{"compound": "Se", "space_group": "Pm-3m", "method": "PBE+D2", "density of states within about 0.2 eV of the Fermi level [states/eV per atom]": 0.483, "mean Fermi velocity [10⁵ m/s]": 16.28}